First-principles data

crystal & space group & case & functional & elastic Debye temperature [K] \\
\hline
Cu2CdSiTe4 & Aem2 & - & GGA-PBEsol & 191.2 \\
CsGd4O8Rb3 & #166 & - & r²SCAN & 333.4 \\
HgMg2Se2Te & #8 & - & r²SCAN & 188.9 \\
Li3MgPt4Zn4 & #8 & - & GGA-PBEsol & 283.5 \\
NaLiTa2S4 & P-3m1 & - & HSE & 397.6 \\
Na2ZnBr2I2 & P1 & - & GGA-PBEsol & 77.20 \\
FeIr3 & Pm-3m & on the lattice of UIr3 & LDA & 314.9 \\
CaCu2In & #166 & - & LDA & 263.3 \\